DFT results

beta-molybdenum digermanide (space group I4/mmm), Pb incorporated on the Mo sublattice, 20% Pb substitution
functional: DFT-r2SCAN
unit-cell parameter a: 3.465 Å
c: 8.371 Å
mean dopant-site bond length (CN = 10): 3.006 Å
volumetric strain based on volume per atom: 11.37 %

B20 nickel monosilicide (space group P2<sub>1</sub>3), Sn incorporated on the Si sublattice, 1 out of 16
functional: PET-OMat-S (machine-learned potential)
substitution energy E<sub>sub</sub>: 1.45 eV

Ge3 Hf1 La1 (space group P6<sub>3</sub>/mmc)
functional: DFT-r2SCAN
ΔH<sub>f</sub>: -0.76 eV atom⁻¹

Fe1 Pt5 V2 (space group Cmmm)
functional: DFT-PBEsol
remark: doubtful
mean separation ⟨d⟩ between iron and its 12 closest neighbors: 2.696 Å

Ga2 Ir1 La5 (space group Pbam)
functional: HSE12s
density of electronic states g(E) within roughly 0.4 eV on either side of the Fermi level: 0.842 states/eV per atom

ordered Pt<sub>3</sub>Ge<sub>1.5</sub>Si<sub>0.5</sub> (space group C2/m)
functional: BEEF-vdW
density of electronic states g(E) within roughly 0.4 eV on either side of the Fermi level: 0.357 states/eV per atom

Co1 Cr1 P2 (space group P2<sub>1</sub>/m)
functional: DFT (LDA)
density of electronic states g(E) within roughly 0.2 eV on either side of the Fermi level: 0.642 states/eV per atom

S2 Zr5 (space group C2/c)
functional: DFT-HSE06
remark: doubtful: it includes the strain energy of another functional's geometry
ΔH<sub>f</sub>: -1.02 eV atom⁻¹

Ni2 O6 Sn1 Zr1 (space group R3), neutral vacancy on the Sn sublattice, supercell of 40 atoms
functional: r²SCAN+rVV10
remark: not the ground state
cell spin magnetic moment: 12 Bohr magnetons
maximum local spin moment: 1.635 Bohr magnetons

Cd2 H2 O6 S1 (space group C2/c), Zn incorporated on the Cd sublattice, 1 out of 8
functional: DFT-r2SCAN
unit-cell parameter a: 11.57 Å
unit-cell edge length b: 7.643 Å
c: 6.434 Å
mean dopant-site bond length (CN = 8): 2.245 Å
volumetric strain based on volume per atom: -2.231 %

As1 Cd1 Ga1 S1(11-20) surface (space group R3m), 8.1 Å thick film
functional: MS-B86bl
EA: 3.63 eV

Ba8Cu5AuZn2 (space group Fmm2)
functional: DFT (LDA)
remark: doubtful: it includes the strain energy of another functional's geometry
ΔH<sub>f</sub>: -0.10 eV atom⁻¹

Ag1 Hf1 Zn1 (space group P4/nmm), neutral vacancy on the Hf sublattice, supercell of 24 atoms
functional: DFT-r2SCAN
mean radial displacement of the defect's first coordination shell (positive outward): -0.079 Å
maximum change in position of a host atom: 0.285 Å

Th3P4-type U<sub>3</sub>Sb<sub>4</sub>, Ta incorporated on the U sublattice, 1 out of 12
functional: MS-PBEl
remark: doubtful: the cell isn't fully relaxed
substitution energy E<sub>sub</sub>: 0.23 eV

Mg2Hg4S2Te3Se (space group Cm)
functional: MACE-MPA-0 (machine-learned potential)
cell volume per atom: 31.4 Å³/atom

Al1 Ca2 O4 (space group I4/mmm), neutral Ca self-interstitial, 35-atom simulation cell, with respect to the elemental phases
functional: MACE-MPA-0 (machine-learned potential)
energy of formation: -4.34 eV